Simulation summary

| Crystal | Space group | Theory | net magnetic moment μ [μB per atom] |
|---|---|---|---|
| La3SnSi | Cmcm | r2SCAN+rVV10 | 0.00 |
| SrRhSiN | P4/nmm | r2SCAN | 0.00 |
| AgCaO4P | Cmcm, #63 | r2SCAN | 0.00 |
| K2S2O7 | C2/c | r2SCAN | 0.00 |